Simulation summary

At the MN12-SX level, HfPt2SSe5 [P3m1, no. 156] shows a calculated band-gap energy of 0.8 eV.
At the DFT (r2SCAN) level, Cl6K2Ta [Fm-3m, no. 225] (-1% equibiaxial strain in (110)) shows a calculated band-gap energy of 0.0 eV.
At the SOGGA11 level, CrAl3 [I4/mmm] (+2% uniaxial strain along [001], other dimensions held) (remark: not the ground state) shows a calculated band-gap energy of 0.0 eV.
At the hybrid DFT (HSE06) level, Au2BrClI4 [Pm, no. 6] (lattice parameters set to Cu2I4BrCl values) shows a calculated band-gap energy of 1.8 eV.
According to r²SCAN+rVV10, BPdPt [Fdd2, no. 43] has a calculated band-gap energy of 0.0 eV.
At the hybrid DFT (HSE06) level, Ge2Ni3SiZr3 [P-62m, no. 189] shows a calculated band-gap energy of 0.0 eV.
According to DFT-PBEsol, Ag7Cu [Pmmm, no. 47] has a calculated band-gap energy of 0.0 eV.
At the DFT-PBEsol level, Co3GeTe4 [I-42m, no. 121] (treated as non-magnetic) shows a calculated band-gap energy of 0.0 eV.
At the HSE03 level, Cu2O10P2U [C2/m, no. 12] (+2% equibiaxial strain in (010)) shows a calculated band-gap energy of 3.5 eV.
At the hybrid DFT (HSE06) level, Be2Pb3S3Se2 [Imm2] shows a calculated band-gap energy of 0.3 eV.
According to WC, alpha-Sn (+4.5% [001]/[110] shear strain) has a calculated band-gap energy of 0.0 eV. Measurements on unstrained Sn (α, Fd-3m) find a band gap of 0.0 eV (0 K).
At the DFT (r2SCAN) level, AsGa3In3NP4 [P1, no. 1] ((010) biaxial strain, ε_∥ = +1.5%, ε_⊥ = 0) shows a calculated band-gap energy of 0.5 eV.
According to r²SCAN-L, NiPt2Ta [I4/mmm, no. 139] has a calculated band-gap energy of 0.0 eV.
According to WC, PdSn4 [Ccce, no. 68] (ε = +3% along [100], all other strain components zero) has a calculated band-gap energy of 0.0 eV.
At the HISS level, C18H8N4Te2 [C2/m, no. 12] (-2% equibiaxial strain in (001)) shows a calculated band-gap energy of 0.0 eV.
At the DFT (r2SCAN) level, KBeP [P63/mmc] shows a calculated band-gap energy of 1.4 eV.
At the hybrid DFT (HSE06) level, TaNbVWTe8 [Cm] (+1.5% biaxial strain in the (100) plane) shows a calculated band-gap energy of 0.0 eV.
According to DFT (r2SCAN), BaCa2Se8Sr [P422, no. 89] (lattice parameters set to BaSrCa2Te8 values) has a calculated band-gap energy of 1.1 eV.
According to DFT-PBEsol, Cr2Se3 [P-31c, no. 163] ((0001) biaxial strain, ε_∥ = +3%, ε_⊥ = 0) has a calculated band-gap energy of 0.0 eV.
At the HSE12s level, NbPd2 [Immm, no. 71] (pressure: 12 GPa) shows a calculated band-gap energy of 0.0 eV.
According to CAM-B3LYP, O8PbSn3 [Pm, no. 6] (+1% equibiaxial strain in (001)) has a calculated band-gap energy of 4.6 eV.
At the hybrid DFT (HSE06) level, NbSi4Ti2V [Pmmm, no. 47] (-3% equibiaxial strain in (010)) shows a calculated band-gap energy of 0.0 eV.
At the PBEsol+DMFT level, Se4V2Zn [C2/m, no. 12] (+1% equibiaxial strain in (001)) shows a calculated band-gap energy of 0.0 eV.
According to DFT (LDA), Be5Fe [F-43m, no. 216] (+3% [001] uniaxial strain) has a calculated band-gap energy of 0.0 eV.